Simulation summary

interstitial O at the metastable form of the coincidence interface of NiAl(110) with N-terminated wurtzite AlN(000-1), one solute atom per 0.93 nm², matched at 8:11 surface cells, rotated by 12.4°, AlN strained by 3.7% and -2.7%
functional: DFT-r2SCAN
remark: not checked against measurements; an idealized interface, with no sites tried inside the AlN; the clean interface may be only metastable; it's nearly two separate defects in one place
lowest segregation energy relative to an interstitial site in bulk NiAl (negative = favored): -3.07 eV